HSE predicts that Li2WN2 (R3m) has a theoretical energy gap of 0.00 eV.